Calculated properties

Calculations on Pb3Te2Br2 in C2/m with Boltzmann transport at a constant relaxation time (r2SCAN's bands fitted to HSE06's, with spin-orbit coupling) yield a hole conductivity effective mass m*_c (p = 10²⁰ cm⁻³, T = 600 K) of 0.31 m_0, a Seebeck coefficient at 600 K and a hole concentration of 10²⁰ cm⁻³ in the constant relaxation time approximation of 115 μV K⁻¹, an n-type PF_best/PF_worst at 600 K and the optimal doping for the best axis of 2.2, a best-to-worst-axis S²σ ratio at 600 K, at the hole concentration that maximizes the best-axis S²σ of 62.5, a N_v*K* for electrons (n = 10²⁰ cm⁻³, T = 600 K) of 1.6 and a N_v*K* for holes (p = 10²⁰ cm⁻³, T = 600 K) of 1.8.
Calculations on LuCuTe2 in R3m with Boltzmann transport at a constant relaxation time (r2SCAN's bands fitted to HSE06's, with spin-orbit coupling) yield a hole conductivity effective mass m*_c (p = 10²⁰ cm⁻³, T = 600 K) of 0.38 m_0, a Seebeck coefficient at 600 K and a hole concentration of 10²⁰ cm⁻³ in the constant relaxation time approximation of 124 μV K⁻¹, an n-type PF_best/PF_worst at 600 K and the optimal doping for the best axis of 2.6, a best-to-worst-axis S²σ ratio at 600 K, at the hole concentration that maximizes the best-axis S²σ of 1.3, a N_v*K* for electrons (n = 10²⁰ cm⁻³, T = 600 K) of 5.0 and a N_v*K* for holes (p = 10²⁰ cm⁻³, T = 600 K) of 1.5.